Computed values

We ran r2SCAN+rVV10 on tetragonal La₂GeS in I4₁/amd, No. 141 and found that its principal component of the electric field gradient at the lanthanum site is 7.45 ×10²¹ V/m², its (V_xx − V_yy)/V_zz at the La site is 0.82, its absolute value of eQV_zz/h at the lanthanum nucleus is 37.1 MHz, its highest-frequency La NQR line is 7.38 MHz, its principal component of the electric field gradient at the germanium site is -2.44 ×10²¹ V/m² and its (V_xx − V_yy)/V_zz at the Ge site is 0.00.
We ran r²SCAN on monoclinic Ba₈PdSn₂ in C2/m, No. 12 and found that its E_f is -0.47 eV per atom.